NiAl2O4 (Imma) | GGA-PBEsol | max. atomic spin moment ms 1.531 μ_B
Sr8Sn4PO15 (Cmm2) | MS0 | max. atomic spin moment ms 0.350 μ_B
neodymium aluminum hydride (NdAlH6) (No. 166), (11-20) slab, 6.3 Å thick layer | r²SCAN | max. atomic spin moment ms 2.906 μ_B
cesium osmium oxide (Cs3OsO4) (No. 139) | HSE | max. atomic spin moment ms 0.603 μ_B
BaRuTeO6 (No. 149) | HISS | max. atomic spin moment ms 1.386 μ_B
francium osmium fluoride (FrOsF6) (No. 148) | BEEF-vdW | max. atomic spin moment ms 2.214 μ_B
sodium molybdenum fluoride (NaMoF6) (No. 225), (001) slab, 12.6 Å thick layer | HSE03 | max. atomic spin moment ms 0.622 μ_B
gadolinium bismuth oxide (GdBiO3) (No. 8) | LC-ωPBE | max. atomic spin moment ms 6.807 μ_B
Mg2CuTeO6 (No. 1) | PBEsol+U | max. atomic spin moment ms 0.710 μ_B
SrCaZnPAs (Cmc21), neutral Zn-on-P antisite, 30-atom cell | r²SCAN (remark: doubtful: the result may have an error that comes from the set-up or the analysis) | max. atomic spin moment ms 0.149 μ_B
K2H2MnOF5 (No. 11) | vdW-DF2 (remark: not the ground state) | max. atomic spin moment ms 3.634 μ_B
V4Fe5Al intermetallic (No. 123), (101) slab, 11.1 Å thick layer | r²SCAN (remark: doubtful) | max. atomic spin moment ms 2.972 μ_B | density of electronic states g(E) within roughly 0.2 eV on either side of the Fermi level 0.767 states/eV per atom | spin polarization P close to the Fermi level 1.06 %
laurionite-type BaHOI, Y_Ba center, 1 of 8 replaced | HSE (remark: doubtful: differences from other cells or methods may come from unequal k-meshes, smearings or other settings) | max. atomic spin moment ms 0.435 μ_B
YMo2W2Cu3O12 (No. 12) | r²SCAN (remark: doubtful: differences from other cells or methods may come from unequal k-meshes, smearings or other settings) | max. atomic spin moment ms 1.474 μ_B
tin platinum oxide (SnPtO4) (No. 10), V_Sn^{0} center, 24-atom supercell | BLYP | max. atomic spin moment ms 0.313 μ_B
delafossite copper gallium oxide (No. 166), Cr_Cu center, dopant: Cr, 14.3% | r²SCAN (remark: doubtful) | max. atomic spin moment ms 3.379 μ_B
BaNbRhO6 (P312), (11-20) surface, 10.5 Å film | DFT-LDA | max. atomic spin moment ms 0.566 μ_B
Be2BO3F (No. 167), Sn_B center, 1 of 6 replaced | HSE (remark: doubtful: two programs disagree under PBEsol) | max. atomic spin moment ms 0.140 μ_B
KH4MnO2Cl3 (P-1) | EV93 | max. atomic spin moment ms 4.508 μ_B
Fe3Pt4Ni2 intermetallic (No. 12), (100) slab, 7.8 Å thick layer | HSE (remark: doubtful: the result may have an error that comes from the set-up or the analysis) | max. atomic spin moment ms 3.540 μ_B
Mg2FeGa3 intermetallic (No. 63), (010) slab, 8.5 Å thick layer | HSE (remark: doubtful: the result may have an error that comes from the set-up or the analysis) | max. atomic spin moment ms 2.983 μ_B
cadmium lead oxide (CdPbO3) (No. 148), N_O center, 1 of 18 replaced | GGA-PBEsol (remark: doubtful: two programs disagree under PBEsol) | max. atomic spin moment ms 0.661 μ_B
Li2MoOF5 (No. 8) | r2SCAN+D3(BJ)-ATM | max. atomic spin moment ms 0.537 μ_B
InCrBF6 (No. 1) | LDA+U | max. atomic spin moment ms 3.700 μ_B
Cu2Ge3O8 (No. 12), (100) slab, 9.6 Å thick layer | HISS (remark: not the ground state) | max. atomic spin moment ms 0.815 μ_B
strontium pyrotantalate (Sr2Ta2O7) (No. 12), Cl_O center (3-fold site), 1 of 21 replaced | vdW-DF-cx (remark: doubtful: differences from other cells or methods may come from unequal k-meshes, smearings or other settings) | max. atomic spin moment ms 0.656 μ_B
perovskite rubidium manganese fluoride | r²SCAN (remark: not the ground state) | max. atomic spin moment ms 4.626 μ_B
francium nickel sulfide (Fr2Ni3S4) (No. 69), (110) slab, 5.1 Å thick layer | GGA-PBEsol | max. atomic spin moment ms 0.583 μ_B
strontium manganese fluoride (SrMn2F6) (No. 12) | r²SCAN (remark: not the ground state) | max. atomic spin moment ms 4.367 μ_B
cadmium tin selenide (Cd18SnSe17) (No. 160) | SOGGA (remark: doubtful: the moment doesn't fit the electron count, so bands are partly filled on this k-mesh) | max. atomic spin moment ms 0.513 μ_B
SrReF6 (R-3) | optB88-vdW | max. atomic spin moment ms 2.489 μ_B
Lu2Ga2B4O11N (No. 1) | vdW-DF-C09 | max. atomic spin moment ms 0.681 μ_B